Computed values

Calculations on NaPb3 (space group Pm-3m) with DFT-PBE yield a B0 of 33 GPa.
With revPBE, we obtain for an ultrathin sheet of MoS2 (uniaxial ε = +3% along the shortest lattice translation) an ionization energy of 5.75 eV.